Computed values

Compound & Symmetry & Method & E_f [eV per atom] \\
\hline
SbAsSe₃ & Pnma & HSE06+D3 & -0.19 \\
Ta₆Mo & C2/m & r²SCAN & -0.07 \\
Rb₂HgSnTe₄ & I4̄2m & r²SCAN+rVV10 & -0.70 \\
Cu₅S₄ & I4̄2m & r²SCAN & -0.27 \\